Computed values

Calculations on the (100) surface of SnPtTe4 (C2/m) (5.5 Å film) with r2SCAN yield a computed bandgap energy of 0.23 eV.
Calculations on Cl substituting for N in WC-type NbN (P-6m2) (1 in 18) with PBEsol yield a substitution energy E_sub of 4.48 eV.
Calculations on a neutral V_Zr center in ZrHf₃N₄ (Pm3̄m) (32-atom cell, chemical potentials of the pure elements) with PET-OMAD-S (machine-learned potential) yield an E_f of 2.85 eV.
With HSE03, we obtain for a (111) film of Li₂Te (lithium telluride) (thickness of about 11 Å, with substitution of the outermost Li by In) a computed smallest valence-to-conduction band gap at the same k-point of 2.311 eV.